Simulation summary

At the HSE06 at r2SCAN's lattice level, a Si_N-Ti_Si pair in beta-silicon nitride (charge +3, Cs symmetry, local vibrational mode: the 2nd highest of 4, mostly of atoms other than the defect's Si, in a phonon gap) (remark: its lab check passed, but had no case like this) shows a harmonic wavenumber of 829 cm-1.